DFT results

According to HSE06, Ta2CN (Cmc21) has a calculated band gap of 0.00 eV.
At the HSE12 level, BaNi2Si (Pmmn) shows a volume of 19.6 Å³/atom.
According to r2SCAN, AlMo5W2 (I4/mmm) has a lowest optical phonon at the zone centre (negative if imaginary) of 143.7 cm⁻¹.
At the LDA level, CuInNSc2 (P4/mmm) shows a density of states within about 0.2 eV of the Fermi level of 0.496 states/eV per atom.
According to r2SCAN+D3(BJ), AgZn2AlSe4 (I-42m) has a mean electron effective mass of 0.14 m_e.
At the PBEsol level, LuGe2TaO8 (I-4) shows a calculated smallest direct gap of 3.452 eV.
At the PBEsol level, cadmium metatantalate (Imm2) shows a static dielectric constant of 106.9.
At the PET-MAD-S 1.6 (machine-learned potential) level, AgPdS4V2 (P-3m1) shows a formation energy of -0.84 eV/atom.
According to PET-OMat-S (machine-learned potential), Sc2HfN (Immm) (-1.2% biaxial strain in the (001) plane) has a lowest optical phonon at the zone centre (negative if imaginary) of 157.1 cm⁻¹.
At the HSE06 level, Cl2Co3IN (Pm) shows a calculated band gap of 0.00 eV.
According to GW (G0W0 from r2SCAN), hexagonal barium bromide (-3% [1-100] uniaxial strain) has a calculated band gap of 6.12 eV.
According to r2SCAN, CoI6Sn2 (C2/m) (remark: doubtful) has a mean electron effective mass of 4.21 m_e.
According to PBEsol, copper(I) tetracyanoborate (P-43m) (biaxial ε_∥ = -2.4%, (111) plane) has an energy relative to the unstrained cell of 2.787 meV/atom and a mean in-plane stress, positive in tension of -1.130 GPa.
According to r2SCAN+SOC, GaNb2 (I4/mmm) has a density of states within about 0.2 eV of the Fermi level of 0.933 states/eV per atom and a mean Fermi velocity of 2.836 10⁵ m/s.
At the PET-OMat-S (machine-learned potential) level, AgCl6Cs2Rh (Fm-3m) shows a longitudinal speed of sound in a polycrystal of 3.066 km/s, a transverse speed of sound in a polycrystal of 1.449 km/s and an elastic Debye temperature of 160.9 K.
According to WC, Al2Au2MgNiZr3 (Amm2) (in the unit cell of MgZr3Ir2NiAl2) has a density of states within about 0.2 eV of the Fermi level of 0.550 states/eV per atom.
According to M11-L, O2RbRh (R-3m) (remark: doubtful) has a hole mass (harmonic mean over directions) of 3.045 m_e.
According to PET-MAD-S 1.6 (machine-learned potential), N3Ta2V (R32) (remark: without LO-TO splitting) has a highest zone-center phonon frequency of 623 cm-1.
According to WC, Au2RhRu (F222) has a volume of 15.3 Å³/atom.
At the HSEsol level, AgCu8 (I4/mmm) (remark: doubtful: the k-mesh, or the interpolation on it, may be too coarse) shows a density of states within about 0.2 eV of the Fermi level of 0.223 states/eV per atom.
According to PBEsol, B2Se6SnTi (R-3) (remark: without LO-TO splitting) has a highest zone-center phonon frequency of 705 cm-1.
According to r2SCAN, Ga2InN4Sc (P3m1) (external pressure of 3 GPa) has a lattice constant a of 3.337 Å, a lattice constant c of 10.80 Å, a density of 5.666 g/cm³, a mean distance to the nearest neighbour of 1.994 Å, a shortest distance from Ga to its first shell of neighbours of 1.929 Å and a longest distance from Ga to its first shell of neighbours of 2.013 Å.
According to PBEsol, O8Sr6Zr (Fm-3m) (uniaxial strain ∥ [111]: +4.5%, transverse dimensions constant) has a static dielectric constant of 18.3.
According to EAM (force field), Ag2CuMg (I4/mmm) (biaxial ε_∥ = -2.4%, (110) plane) has a lowest optical phonon at the zone centre (negative if imaginary) of 118.0 cm⁻¹.